{"compound": "gaseous thd", "system": "name: the neutral radical of the 2,2,6,6-tetramethyl-3,5-heptanedionato ligand", "method": "binary-encounter-Bethe (BEB) theory on Hartree-Fock orbitals with an ωB97M-V threshold", "remark": "not checked against measurements", "electron energy at which the ionization cross section peaks [eV]": 82}
{"compound": "gaseous NtBu", "system": "name: tert-butylnitrene", "method": "binary-encounter-Bethe (BEB) theory on Hartree-Fock orbitals with an ωB97M-V threshold", "remark": "not checked against measurements", "electron energy at which the ionization cross section peaks [eV]": 78}
{"compound": "gaseous HiPr-amd", "system": "name: N,N'-diisopropylacetamidine", "method": "binary-encounter-Bethe (BEB) theory on Hartree-Fock orbitals with an ωB97M-V threshold", "remark": "not checked against measurements", "electron energy at which the ionization cross section peaks [eV]": 77}
{"compound": "gaseous c-C4H2F4", "system": "name: 3,3,4,4-tetrafluorocyclobutene", "method": "binary-encounter-Bethe (BEB) theory on Hartree-Fock orbitals with an ωB97M-V threshold", "remark": "not checked against measurements", "electron energy at which the ionization cross section peaks [eV]": 108}
{"compound": "gaseous (SiCl3)2O", "system": "name: hexachlorodisiloxane", "method": "binary-encounter-Bethe (BEB) theory on Hartree-Fock orbitals with an ωB97M-V threshold", "remark": "not checked against measurements", "electron energy at which the ionization cross section peaks [eV]": 75}
{"compound": "gaseous Hacac", "system": "name: acetylacetone (enol)", "method": "binary-encounter-Bethe (BEB) theory on Hartree-Fock orbitals with an ωB97M-V threshold", "remark": "not checked against measurements", "electron energy at which the ionization cross section peaks [eV]": 85}
{"compound": "gaseous c-C4F8", "system": "name: octafluorocyclobutane", "method": "binary-encounter-Bethe (BEB) theory on Hartree-Fock orbitals with an ωB97M-V threshold", "remark": "not checked against measurements; its ionization threshold is unsure", "electron energy at which the ionization cross section peaks [eV]": 126}
{"compound": "gaseous SF6", "system": "name: sulfur hexafluoride", "method": "binary-encounter-Bethe (BEB) theory on Hartree-Fock orbitals with an ωB97M-V threshold", "remark": "not checked against measurements; its ionization threshold is unsure", "electron energy at which the ionization cross section peaks [eV]": 130}
{"compound": "gaseous CH2=CMeCOOMe", "system": "name: methyl methacrylate", "method": "binary-encounter-Bethe (BEB) theory on Hartree-Fock orbitals with an ωB97M-V threshold", "remark": "not checked against measurements", "electron energy at which the ionization cross section peaks [eV]": 84}
{"compound": "gaseous SF3", "system": "name: sulfur trifluoride", "method": "binary-encounter-Bethe (BEB) theory on Hartree-Fock orbitals with an ωB97M-V threshold", "remark": "not checked against measurements", "electron energy at which the ionization cross section peaks [eV]": 114}
{"compound": "gaseous CHF2CH2", "system": "name: 2,2-difluoroethyl radical", "method": "binary-encounter-Bethe (BEB) theory on Hartree-Fock orbitals with an ωB97M-V threshold", "remark": "not checked against measurements", "electron energy at which the ionization cross section peaks [eV]": 102}
{"compound": "gaseous CMe4", "system": "name: neopentane", "method": "binary-encounter-Bethe (BEB) theory on Hartree-Fock orbitals with an ωB97M-V threshold", "remark": "not checked against measurements", "electron energy at which the ionization cross section peaks [eV]": 74}
{"compound": "gaseous OAc", "system": "name: the neutral radical of the acetato ligand", "method": "binary-encounter-Bethe (BEB) theory on Hartree-Fock orbitals with an ωB97M-V threshold", "remark": "not checked against measurements", "electron energy at which the ionization cross section peaks [eV]": 94}
{"compound": "gaseous H2", "system": "name: hydrogen", "method": "binary-encounter-Bethe (BEB) theory on Hartree-Fock orbitals with an ωB97M-V threshold", "remark": "not checked against measurements", "electron energy at which the ionization cross section peaks [eV]": 71}
{"compound": "gaseous aniline", "method": "binary-encounter-Bethe (BEB) theory on Hartree-Fock orbitals with an ωB97M-V threshold", "remark": "not checked against measurements", "electron energy at which the ionization cross section peaks [eV]": 74}
{"compound": "gaseous dioxane", "system": "name: 1,4-dioxane", "method": "binary-encounter-Bethe (BEB) theory on Hartree-Fock orbitals with an ωB97M-V threshold", "remark": "not checked against measurements", "electron energy at which the ionization cross section peaks [eV]": 86}
{"compound": "gaseous SiO2", "system": "name: silicon dioxide", "method": "binary-encounter-Bethe (BEB) theory on Hartree-Fock orbitals with an ωB97M-V threshold", "remark": "not checked against measurements", "electron energy at which the ionization cross section peaks [eV]": 90}
{"compound": "gaseous i-C4H10", "system": "name: isobutane", "method": "binary-encounter-Bethe (BEB) theory on Hartree-Fock orbitals with an ωB97M-V threshold", "remark": "not checked against measurements", "electron energy at which the ionization cross section peaks [eV]": 75}
{"compound": "gaseous CHF2CHF2", "system": "name: 1,1,2,2-tetrafluoroethane", "method": "binary-encounter-Bethe (BEB) theory on Hartree-Fock orbitals with an ωB97M-V threshold", "remark": "not checked against measurements; its ionization threshold is unsure", "electron energy at which the ionization cross section peaks [eV]": 118}
{"compound": "gaseous CH2OH", "system": "name: hydroxymethyl radical", "method": "binary-encounter-Bethe (BEB) theory on Hartree-Fock orbitals with an ωB97M-V threshold", "remark": "not checked against measurements", "electron energy at which the ionization cross section peaks [eV]": 85}
{"compound": "gaseous CCl4", "system": "name: carbon tetrachloride", "method": "binary-encounter-Bethe (BEB) theory on Hartree-Fock orbitals with an ωB97M-V threshold", "remark": "not checked against measurements", "electron energy at which the ionization cross section peaks [eV]": 72}
{"compound": "gaseous S2F2", "system": "name: disulfur difluoride", "method": "binary-encounter-Bethe (BEB) theory on Hartree-Fock orbitals with an ωB97M-V threshold", "remark": "not checked against measurements", "electron energy at which the ionization cross section peaks [eV]": 89}
{"compound": "gaseous (CH2SiCl2)2", "system": "name: 1,1,3,3-tetrachloro-1,3-disilacyclobutane", "method": "binary-encounter-Bethe (BEB) theory on Hartree-Fock orbitals with an ωB97M-V threshold", "remark": "not checked against measurements", "electron energy at which the ionization cross section peaks [eV]": 72}
{"compound": "gaseous (CH2SiH2)2", "system": "name: 1,3-disilacyclobutane", "method": "binary-encounter-Bethe (BEB) theory on Hartree-Fock orbitals with an ωB97M-V threshold", "remark": "not checked against measurements", "electron energy at which the ionization cross section peaks [eV]": 66}
{"compound": "gaseous C3H6", "system": "name: propene", "method": "binary-encounter-Bethe (BEB) theory on Hartree-Fock orbitals with an ωB97M-V threshold", "remark": "not checked against measurements", "electron energy at which the ionization cross section peaks [eV]": 74}
{"compound": "gaseous TMDSO", "system": "name: 1,1,3,3-tetramethyldisiloxane", "method": "binary-encounter-Bethe (BEB) theory on Hartree-Fock orbitals with an ωB97M-V threshold", "remark": "not checked against measurements", "electron energy at which the ionization cross section peaks [eV]": 74}
{"compound": "gaseous EtOH", "system": "name: ethanol", "method": "binary-encounter-Bethe (BEB) theory on Hartree-Fock orbitals with an ωB97M-V threshold", "remark": "not checked against measurements", "electron energy at which the ionization cross section peaks [eV]": 83}
{"compound": "gaseous Ge2", "system": "name: digermanium", "method": "binary-encounter-Bethe (BEB) theory on Hartree-Fock orbitals with an ωB97M-V threshold", "remark": "not checked against measurements", "electron energy at which the ionization cross section peaks [eV]": 42}
{"compound": "gaseous PhOMe", "system": "name: anisole", "method": "binary-encounter-Bethe (BEB) theory on Hartree-Fock orbitals with an ωB97M-V threshold", "remark": "not checked against measurements", "electron energy at which the ionization cross section peaks [eV]": 78}
{"compound": "gaseous OH", "system": "name: hydroxyl radical", "method": "binary-encounter-Bethe (BEB) theory on Hartree-Fock orbitals with an ωB97M-V threshold", "remark": "not checked against measurements", "electron energy at which the ionization cross section peaks [eV]": 102}
{"compound": "gaseous phenol", "method": "binary-encounter-Bethe (BEB) theory on Hartree-Fock orbitals with an ωB97M-V threshold", "remark": "not checked against measurements", "electron energy at which the ionization cross section peaks [eV]": 78}
{"compound": "gaseous O3", "system": "name: ozone", "method": "binary-encounter-Bethe (BEB) theory on Hartree-Fock orbitals with an ωB97M-V threshold", "remark": "not checked against measurements; its ionization threshold is unsure; spin-contaminated", "electron energy at which the ionization cross section peaks [eV]": 112}